KLaSiS4 (space group #11)
functional: r²SCAN+rVV10
shear modulus: 12.2 GPa
Young's modulus: 32.0 GPa
Poisson ratio: 0.31
density: 3.14 g/cm³
hydrostatic bulk modulus: 27.2 GPa
universal anisotropy index: 2.9
experimental value: KLaSiS4 (monoclinic): density = 3.127 g/cm³ (single crystal, from X-ray cell)

Ac5Sn2O12 (space group #12)
functional: r²SCAN
mean Bader basin volume (Ac): 22.5 Å³
mean Bader basin volume (Sn): 10.2 Å³
mean Bader basin volume (O): 16.2 Å³

La4GePTe2 (space group P2/m)
functional: r²SCAN+rVV10
volume: 31.5 Å³/atom

Ca2ThNpAs4 (space group #10)
functional: r²SCAN+rVV10
sizes of spin moments (with spin-orbit coupling, Np): 3.00 μB

ScAm2TaO6 (space group #14)
functional: r²SCAN
electron effective mass: 0.87 m_e

V2WMn (space group #216)
functional: r²SCAN
mean Bader charge (V): 0.61 e
mean Bader charge (W): -0.77 e
mean Bader charge (Mn): -0.45 e

Sr2Pt8Ge (space group Amm2)
functional: r²SCAN
remark: metallic, and in good metals electrons carry most of the heat
bulk over shear modulus: 2.82
longitudinal sound speed: 3.99 km/s
transverse sound speed: 1.96 km/s
mean sound speed: 2.20 km/s
Debye temperature: 245 K
minimum lattice thermal conductivity: 0.62 W/(m K)

C26H32B2N2P2 (space group #2)
functional: r²SCAN+rVV10
electrons per atom (filled shells, P 3p): 2.5
band centre from the valence band top (filled shells, P 3p): -3.85 eV
electrons per atom (filled shells, N 2p): 3.6
band centre from the valence band top (filled shells, N 2p): -2.93 eV

Y6BiSb2Se3 (space group C2/m)
functional: r²SCAN+rVV10
colour CIELAB (L*): 60
colour CIELAB (a*): 2
colour CIELAB (b*): -7
colour CIELAB (C*): 8

La(SO4)Br (space group #12)
functional: r²SCAN
mean Bader charge (La): 2.28 e
mean Bader charge (S): 4.11 e
mean Bader charge (Br): -0.67 e
mean Bader charge (O): -1.43 e

BaCaIn2I6 (space group R3)
functional: r²SCAN+rVV10
quadrupole coupling size (Ca): 0.160 MHz
highest NQR line (Ca): 0.034 MHz

Y2Zr8O19 (space group P-4m2)
functional: r²SCAN
mean Bader charge (Y): 2.17 e
mean Bader charge (Zr): 2.71 e
mean Bader charge (O): -1.37 e